First-principles data

LaCo2 [R-3m]; DFT (PBE); net magnetic moment 0.00 μB/atom
KSr4B3N6 [Im-3m]; DFT (r2SCAN); net magnetic moment 0.00 μB/atom
Sr4MnO5 [Pmmm]; DFT (r2SCAN); density 5.13 g/cm³; energy above competing phases 18 meV/atom; cohesive energy 5.23 eV/atom; states at Fermi level 0.11 per eV per atom
NaCrBr3 [Pnma]; r2SCAN+rVV10; formation energy -1.28 eV/atom
Ni9Al7 [Pm-3m], NM calculation; DFT (PBE); density 6.24 g/cm³; cohesive energy 4.76 eV/atom; states at Fermi level 0.56 per eV per atom
Rb2YBiS4 [P2/c]; hybrid DFT (HSE06); theoretical least direct gap 3.43 eV
Cr2O3F [Pmc2_1]; r2SCAN+U; formation energy -2.32 eV/atom
Lu6Mn2Fe [P-62m]; DFT (r2SCAN); formation energy 0.04 eV/atom
TlSr2TaO6 [C2/m]; r2SCANh; formation energy -2.67 eV/atom
HgTaOF4 [C2]; r2SCAN+rVV10; density 7.83 g/cm³; cohesive energy 5.05 eV/atom
Cr3O4(OH)2 [Cm]; r2SCAN+U; density 4.45 g/cm³
RbMnScF6 [Ima2]; DFT (r2SCAN); theoretical least direct gap 3.28 eV
LuCmO3 [Pnma]; DFT (r2SCAN); density 11.09 g/cm³; energy above competing phases 23 meV/atom; cohesive energy 6.99 eV/atom
LiCoAlH5 [P4/nmm]; DFT (r2SCAN); formation energy -0.23 eV/atom
Cu2BeS2 [Ibam]; hybrid DFT (HSE06); volume 14.9 Å³/atom
alpha-CsPbI3 [Pm-3m]; rev-vdW-DF2; net magnetic moment 0.00 μB/atom
Sr3Ni2O6 [R-3c]; r2SCAN+U (remark: the magnetic order is undecided); largest atomic moment 1.69 μB; magnetisation 0.00 T; lead of parallel spins over the best other order 0.0 meV per magnetic atom
K3Mg2Ti2F13 [Amm2]; r2SCAN+U; net magnetic moment 0.00 μB/atom
Li2Ba6Cd2S9 [P3m1]; DFT (PBEsol); formation energy -1.64 eV/atom
full-Heusler Rh2MnSn; r2SCAN+rVV10; theoretical band gap 0.00 eV
BaSrScZr2N5 [Imm2]; DFT (r2SCAN); density 5.20 g/cm³; cohesive energy 5.74 eV/atom; states at Fermi level 0.19 per eV per atom
Ni3Fe2Te2O12 [R3]; DFT (r2SCAN); lead of the lowest order, collinear or not, over parallel spins 86 meV per magnetic atom
Pb2GaCl7 [P2_1/m]; r2SCAN+rVV10; formation energy -1.42 eV/atom
Tl2PdF4 [P4/mmm]; hybrid DFT (HSE06); theoretical least direct gap 3.88 eV